gaseous BCl2(OEt), name: dichloro(ethoxy)borane
functional: CCSD(T)//ωB97X-D3(BJ)
remark: not checked against measurements
vertical ionization energy: 11.54 eV
adiabatic ionization energy: 10.84 eV

InHg in R-3m, r²SCAN geometry
functional: DFT (r2SCAN)
mean Fermi velocity: 14.5 ×10⁵ m/s

amorphous In-Ga-Zn oxide (In:Ga:Zn = 2:1:1), O atom (bonded to 1 In and 2 Ga at 1.89 to 2.06 Å), defect-free, quenched sample 5
functional: HSE06 on r2SCAN geometries
remark: such values missed their lab check; a learned potential made the glass
quadrupole coupling C_Q of ¹⁷O: 5.10 MHz

α-quartz SiO2, substitutional Pt impurity at the Si site, q = +1, S = 1/2, approximately C2 symmetry
functional: hybrid DFT (HSE06)
remark: the ground state is unsure
net spin on all the O atoms: 0.58 electrons
net spin on all the Pt atoms: 0.42 electrons
net spin on all the Si atoms: 0.00 electrons

Si in Fd-3m, interstitial H at the full screw dislocation core, Burgers vector 1/2⟨110⟩, line along ⟨110⟩, core structure: glide set, reconstructed with a double period, one defect per 15.4 Å of line
functional: DFT (r2SCAN)
remark: this method missed its lab check
binding energy to the dislocation (positive if they attract, charge +1): 0.82 eV
binding energy to the dislocation (positive if they attract, charge 0): 1.10 eV

single interstitial Ir atom in a-Pd78Cu6Si16, inserted into the largest voids, then relaxed, average over sites
functional: RPBE on r2SCAN geometries
remark: the same calculation in r2SCAN missed its lab check; a learned potential made the glass; single hops understate the barrier to diffusion
barrier of the easiest single hop: 0.89 eV

the reaction Cu(cod)* → Cu* + cod* on Cu(111), cod: 1,5-cyclooctadiene
functional: harmonic transition-state theory on r2SCAN+rVV10//rev-vdW-DF2
remark: the same calculation in rev-vdW-DF2 missed its lab check on barriers
log10 of the forward rate constant in s⁻¹ (200 °C): 2.4
log10 of the forward rate constant in s⁻¹ (300 °C): 4.3
log10 of the forward rate constant in s⁻¹ (400 °C): 5.6
log10 of the backward rate constant in s⁻¹ (300 °C, per site at unit coverages): 11.8

the gas-phase dissociative ionization e⁻ + Bi(SiH3)2 → Bi(SiH3)⁺ + SiH3 + 2 e⁻
functional: CCSD(T)//ωB97X-D3(BJ)
remark: not checked against measurements
thermochemical threshold energy at 0 K: 9.44 eV